DFT results

With LDA, we obtain for magnesium germanium nitride (No. 122) an electron effective mass m* of 0.25 m_0.